Within r2SCAN+rVV10, BaSrSn (P4/nmm) is found to have an electron DOS mass of 0.20 m_0, an effective electron mass mn* in the direction of lowest mass of 0.10 m_0, an electron effective mass in the heaviest direction of 1.22 m_0, an energy separation to the next conduction band at the CBM of 0.36 eV, a hole DOS mass of 0.86 m_0 and a mh* along the lightest direction of 0.33 m_0.

Within r2SCAN+rVV10, InNbO3 (R-3) is found to have an electron DOS mass of 8.44 m_0, an effective electron mass mn* in the direction of lowest mass of 2.03 m_0, an electron effective mass in the heaviest direction of 2.31 m_0, an energy separation to the next conduction band at the CBM of 0.36 eV, a hole DOS mass of 0.70 m_0 and a mh* along the lightest direction of 0.45 m_0.